Ta5NbN6 in I4/mmm by r2SCAN (remark: doubtful: the cell and its end members may not have kept one structure) -> enthalpy of mixing ΔH_mix from the Pm-3m end members NbN and TaN -2.664 meV atom⁻¹